Simulation summary

We ran DFT (r2SCAN) on CsTaTe₃ (space group Ima2) and found that its ratio of the density of states at the Fermi level to its mean on the emptier side is 0.32 and its mean density of states on the emptier side is 0.64 per eV per atom. When K2NiF4-type rubidium tetrafluoromanganate(II) is calculated with r²SCANh, the largest atomic moment is 4.24 μB, the magnetisation is 0.00 T and the lead of parallel spins over the best other order is -26 meV per magnetic atom. We ran DFT (r2SCAN) on Li₂SiN₂ (space group P2₁2₁2₁) and found that its net magnetic moment is 0.00 μB per atom. We ran hybrid DFT (HSE06) on ScWN₃ (space group R3c) and found that its calculated band gap is 2.45 eV.